1. wurtzite GaN in P63mc, Ca on Ga's site next to a vacancy of Ga: HSE06 (remark: the host may rearrange around Ca_Ga–v_Ga(-1); Ca_Ga–v_Ga can rearrange into a lower defect) metastable trap level E_t − E_v (2-/-) 2.41 eV, metastable trap depth E_c − E_t (2-/-) 0.79 eV
2. hexagonal Mn3SbTe3 in P63/m, (0001) slab, Mn3SbTe3-terminated, with Mn3SbTe3 beneath: r²SCAN+rVV10 Mn magnetic moment (topmost sites, within atomic spheres) 4.18 μ_B, Sb magnetic moment (topmost sites, within atomic spheres) 0.47 μ_B
3. C6H2Cl3OTl in C2/c, (20-1) surface, ending in HCl (out of TlHOCl) over C, C, Cl (out of HCl), C, C, H (out of HCl), C, C, TlO (out of TlHOCl) and Cl, from the bulk band edges: r²SCAN+rVV10 EA 2.77 eV
4. monoclinic In5S12Y3 in P21/m, (10-1) slab, terminated by a half-occupied layer of Y, with InS beneath, from the bulk band edges: HSE06 ionisation energy 6.43 eV
5. cubic rubidium selenide, (331) slab, Rb-terminated, with Se beneath, from the bulk band edges: HSE06 EA 1.24 eV
6. chalcopyrite cadmium germanium phosphide, antimony replacing germanium: r²SCAN with HSE06 band edges unpaired-spin count for q = +1 0.00, unpaired-spin count for q = 0 1, unpaired-spin count for q = -1 0.00
7. hexagonal H13LiMg4Os2 in P63/mmc, osmium self-interstitial, in equilibrium with the host's decomposition products: r²SCAN with HSE06 band edges formation energy (charge +4, Fermi level at VBM) -3.42 eV, formation energy (charge +3, Fermi level at VBM) -2.54 eV, formation energy (charge +2, Fermi level at VBM) -1.51 eV, formation energy (charge +1, Fermi level at VBM) 1.24 eV, formation energy (charge 0, Fermi level at VBM) 3.48 eV, formation energy (charge -1, Fermi level at VBM) 6.65 eV
8. orthorhombic AuTe3Y4 in Cmmm, (110) slab, terminated by a half-occupied layer of Te, with 2 Y beneath: r²SCAN+rVV10 workfunction 4.53 eV